Simulation summary

Mn at the Σ3(112)[1-10] symmetric tilt GB in fcc Ir, solute coverage 1.38 atoms/nm² by RPBE (remark: the same calculation in r2SCAN missed its lab check) -> minimum segregation energy over all sites, relative to the most stable bulk Ir site (negative if bound) -0.04 eV